First-principles data

We ran LDA on Ga₄P₃As (Pmm2) and found that its V/N is 20 Å³/atom.
When Hg₄Zn₂Se₃Te₃ (Pm) (+1% biaxial strain in the (100) plane) is calculated with PBE, the V/N is 32 Å³/atom.